F on O's site in a stack of amorphous SiO$_2$ between Ru(0001) electrodes with 1.1 more O per nm², N = 10.5×10¹³ cm⁻², a-SiO$_2$ site coordinated to 2 Si, 4.6 Å from the electrode's outermost plane at interface 1
functional: r²SCAN
remark: one site in one model
charge state at the electrode's Fermi level: 1 e
number of Bader electrons that the electrode gains from the defect: 0.59
Bader charge of the F atom: -0.91 e
length of the F atom's shortest bond, to Si: 1.76 Å

Al_Hf in a stack of (010)-oriented m-HfO$_2$ between (001)-oriented TiN electrodes with an O excess of 3.7 nm⁻², distance to the outermost electrode plane 10.8 Å, interface 2, in HfO$_2$ (monoclinic), coordination 7 O, sheet density 9.4×10¹³ cm⁻²
functional: r²SCAN
remark: one site in one model
charge state at the electrode's Fermi level: -1 e
number of Bader electrons that the electrode gains from the defect: -0.46
Bader charge of the Al atom: 2.60 e
length of the Al atom's shortest bond, to O: 1.85 Å

Al_Zr in a stack of (010)-oriented m-ZrO$_2$ between (001)-oriented TiN electrodes with an O excess of 5.5 nm⁻², distance to the outermost electrode plane 10.8 Å, interface 1, in ZrO$_2$ (monoclinic), coordination 7 O, sheet density 9.2×10¹³ cm⁻²
functional: HSE
remark: one site in one model
charge state at the electrode's Fermi level: -1 e
number of Bader electrons that the electrode gains from the defect: -0.39
length of the Al atom's shortest bond, to O: 1.87 Å
Bader charge of the Al atom: 2.59 e

interstitial O in a stack of orthorhombic Hf0.5Zr0.5O2 between TiN(111) electrodes with 5.6 more O per nm², 7.5 Å from the electrode's outer plane at interface 1, in the orthorhombic Hf0.5Zr0.5O2, 6.3×10¹³ per cm²
functional: HSE
remark: one site in one model; run without spin
charge state at the electrode's Fermi level: -2 e
number of Bader electrons that the electrode gains from the defect: -0.87
length of the O atom's shortest bond, to Hf: 2.02 Å
Bader charge of the O atom: -1.35 e

interstitial H in an Mo(110)-electroded amorphous SiO$_2$ stack with an areal O excess of 1.8 nm⁻², 7.1 Å from the electrode's outermost atomic layer at interface 1, in the amorphous SiO$_2$, 8.9×10¹³ cm⁻²
functional: HSE
remark: one site in one model; another charge is nearly as low
charge state at the electrode's Fermi level: 0.00 e
number of Bader electrons that the electrode gains from the defect: 0.00
length of the H atom's shortest bond, to O: 0.970 Å
Bader charge of the H atom: 0.65 e

V_O in a TiN(001)-electrode stack of amorphous Al$_2$O$_3$, N = 8.6×10¹³ cm⁻², a-Al$_2$O$_3$ site coordinated to 3 Al, 6.8 Å from the electrode's outermost plane at interface 2
functional: LAK
remark: one site in one model
charge state at the electrode's Fermi level: 0.00 e

H_i in a supercell of m-HfO$_2$(001) between Ti$_3$AlC(001) electrode slabs, interface 1, 8.5 Å between the defect and the outermost electrode plane, in m-phase HfO$_2$, 7.5·10¹³ cm⁻²
functional: LAK
remark: one site in one model
charge state at the electrode's Fermi level: -1 e
number of Bader electrons that the electrode gains from the defect: -0.20
Bader charge of the H atom: -0.57 e

O vacancy in a stack of orthorhombic Hf0.5Zr0.5O2 between W(001) electrodes with 6.0 more O per nm², site bound to 2 Hf and 1 Zr in the o-Hf$_{0.5}$Zr$_{0.5}$O$_2$ layer, 4.6 Å away from the electrode's terminating plane at interface 1, defect density 7.5 × 10¹³ cm⁻²
functional: r²SCAN
remark: one site in one model
charge state at the electrode's Fermi level: 2 e
number of Bader electrons that the electrode gains from the defect: 0.73
shortest distance across the vacancy, Hf-Zr: 3.83 Å